First-principles data

Y₂Sb (P4/nmm, tetragonal), (001) slab, 8.4 Å slab; DFT-r2SCAN; surface formation energy 0.86 J/m2
In₂Pt₄LaCa (P-6m2, hexagonal), (11-20) slab, 4.6 Å slab; DFT-r2SCAN; surface formation energy 1.02 J/m2
MnNi3Ga (C2/c), (010) surface, 12.9 Å film; PET-OMat-S (machine-learned potential); surface formation energy 2.25 J/m2
Al₃Ga₂As₃Sb₂ (I-4m2, tetragonal), (100) slab, 4.2 Å slab; DFT-HSE06; surface formation energy 0.52 J/m2
MgZrRuRh (F-43m), (110) surface, 4.5 Å film; HSE03 (remark: doubtful: it includes the strain energy of another functional's geometry); surface formation energy 1.95 J/m2
BaPdGe3 (I4mm), (100) surface, 9.1 Å film; TM (remark: doubtful: it includes the strain energy of another functional's geometry); surface formation energy 0.91 J/m2
VRb₂F₂Br₄ (I4/mmm, tetragonal), (100) slab, 11.2 Å slab; MACE-MPA-0 (machine-learned potential); surface formation energy 0.06 J/m2
ordered Zr₀.₅Ti₀.₅O₂ (C2/m, monoclinic), (001) slab, 14.4 Å slab; rigid-ion Morse (force field); surface formation energy 2.49 J/m2
Rb2MgClBr3 (Immm), (100) surface, 12.5 Å film; DFT-r2SCAN; surface formation energy 0.21 J/m2
NiHfGe (F-43m, cubic), (110) slab, 12.3 Å slab; HSE03 (remark: doubtful: it includes the strain energy of another functional's geometry); surface formation energy 2.36 J/m2
NiCa₂ (Cmcm, orthorhombic), (100) slab, 8.3 Å slab; DFT-r2SCAN; surface formation energy 0.71 J/m2
Ru₇Nb₆Ta (C2/m, monoclinic), (100) slab, 9.2 Å slab; DFT-PBEsol; surface formation energy 2.85 J/m2
KN₃ (R-3m, rhombohedral), (11-20) slab, 8.3 Å slab; DFT-PBEsol; surface formation energy 0.17 J/m2
AuTa₈ (I4/mmm, tetragonal), (110) slab, 20.4 Å slab; DFT-PBEsol; surface formation energy 3.02 J/m2
YB₂C (Pbam, orthorhombic), (010) slab, 3.4 Å slab; DFT-r2SCAN; surface formation energy 2.50 J/m2
CoRuCaSi₂ (I-4m2, tetragonal), (100) slab, 12.0 Å slab; DFT-PBEsol; surface formation energy 2.08 J/m2
Sc2RuNi (Fm-3m), (110) surface, 4.4 Å film; r2SCAN+rVV10; surface formation energy 1.92 J/m2
MnFe2Co8Ni (Cmm2), (010) surface, 10.5 Å film; DFT-PBEsol; surface formation energy 3.20 J/m2
In3Ga2As2Sb3 (R3m), (11-20) surface, 8.8 Å film; r2SCAN+SOC (remark: doubtful: it includes the strain energy of another functional's geometry); surface formation energy 0.48 J/m2
RuB₂ (Pmmn, orthorhombic), (100) slab, 7.1 Å slab; DFT-r2SCAN; surface formation energy 2.72 J/m2
Rh₅Mg₄Ge (P4/mmm, tetragonal), (110) slab, 8.6 Å slab; PET-OMAD-S (machine-learned potential); surface formation energy 1.54 J/m2
InPt₃ (I4/mmm, tetragonal), (100) slab, 6.1 Å slab; DFT-PBEsol; surface formation energy 1.67 J/m2
LiTiTe2 (P-3m1), (11-20) surface, 9.7 Å film; DFT-PBEsol; surface formation energy 0.51 J/m2
Bi₂PdY₆ (P-62m, hexagonal), (10-10) slab, 7.2 Å slab; DFT-PBEsol; surface formation energy 0.98 J/m2
AgBa₂ (Pnma, orthorhombic), (010) slab, 9.5 Å slab; DFT-PBEsol; surface formation energy 0.45 J/m2
ZnHgSSe (Pm, monoclinic), (010) slab, 10.1 Å slab; r2SCAN+SOC (remark: doubtful: it includes the strain energy of another functional's geometry); surface formation energy 0.25 J/m2
SrCuSn2 (Cmcm), (001) surface, 4.5 Å film; DFT-PBEsol; surface formation energy 0.80 J/m2
VBaF₆ (R-3, rhombohedral), (11-20) slab, 7.4 Å slab; PET-OMat-S+D3(BJ) (machine-learned potential); surface formation energy 0.30 J/m2
V₃B₂ (P4/mbm, tetragonal), (100) slab, 5.7 Å slab; DFT (LDA) (remark: doubtful: it includes the strain energy of another functional's geometry); surface formation energy 4.48 J/m2
ReSrBa₂O₆ (C2/m, monoclinic), (010) slab, 6.0 Å slab; DFT-r2SCAN; surface formation energy 0.85 J/m2
NiCo₃ (Pmmn, orthorhombic), (100) slab, 6.0 Å slab; DFT-HSE06 (remark: doubtful: it includes the strain energy of another functional's geometry); surface formation energy 1.61 J/m2
KCNSe (P2₁/c, monoclinic), (010) slab, 3.7 Å slab; DFT (LDA) (remark: doubtful: it includes the strain energy of another functional's geometry); surface formation energy 0.16 J/m2